Simulation summary

Mo(CO)6 adsorbed on a full inhibitor layer of 1-hexyne (bound by BuCCH → C6H9* + ½ H2; 5.6 per nm²) on bare TiN(100) (1.78 nm² cell) was studied in optB88-vdW//r2SCAN+rVV10 (remark: not checked against measurements; its electronic state is in doubt), where its molecular adsorption energy (negative if bound) equals -0.45 eV.

Within r2SCAN+rVV10, the reaction HfCl4 → HfCl3* + Cl* at a full inhibitor layer of 1-hexyne (bound by BuCCH + OH* → C6H9* + H2O; 5.0 per nm²), less one molecule per cell, on amorphous HfO2 with 6.7 OH per nm² (1.19 nm² cell) (remark: one patch of a glass that a learned potential made) is found to have a reacting Hf-O distance at the transition state of 2.35 Å, a reacting Cl-Hf distance at the transition state (shorter of two) of 2.65 Å and a reacting Cl-Hf distance at the transition state (longer of two) of 3.00 Å.